vdW-DF2 run on SbSBr in Pnma finished: theoretical energy gap = 1.7 eV [expt.: band gap 2.22 eV (SbSI type)]